Calculated properties

formula; system; method; remark; initial-state O 1s core-level binding energy shift relative to the O average in the defect-free film [eV]; O 1s binding energy shift in the initial-state approximation, relative to the same atom without the defect [eV]
am-InGaZnO4; "O atom (bonded to 1 In, 1 Ga and 1 Zn; 3.41 Å from the defect) at an O vacancy (charge 0; the missing O was bonded to 1 In, 2 Ga and 1 Zn; nearest metals In at 1.6 Å, Zn at 2.0 Å, Ga at 2.3 Å, Ga at 2.5 Å and Ga at 2.8 Å)"; DFT-r2SCAN; "not checked against measurements; a learned potential made the glass; with the core hole its sign may differ"; -0.27; -0.15